Computed values

## MnZnSe2 (P3m1)
r2SCAN and PBEsol+U results
frequency of the highest polar LO mode: 251 cm⁻¹

## Cd2HgTe3 (Cmc2_1)
r2SCAN with spin–orbit coupling results
remark: The undoped crystal's own electrons and holes change the coefficient by 10 μV/K or more up to 10¹⁸ per cm³ at 600 K and up to 10¹⁹ at 900 K, and the second set's often at heavier doping and lower temperature too. Those values, of which some even have their sign reversed, hang on the gap, and on giving electrons and holes the same relaxation time. r2SCAN usually makes a gap too narrow. HSE06 gives these bands a gap of 0.76 eV
undoped electrical conductivity over relaxation time at 300 K: 0.00017 ×10¹⁸ per Ω m s
undoped electrical conductivity over relaxation time at 600 K: 0.037 ×10¹⁸ per Ω m s
undoped electrical conductivity over relaxation time at 900 K: 0.27 ×10¹⁸ per Ω m s

## SnBa2Te3 (C2/c)
r2SCAN+rVV10 results
remark: without LO-TO splitting
highest-frequency Γ mode without LO–TO splitting: 119 cm⁻¹

## trirutile magnesium bismuthate
r2SCAN meta-GGA results
Bi phonon band center: 154 cm⁻¹
Mg phonon band center: 308 cm⁻¹
O phonon band center: 414 cm⁻¹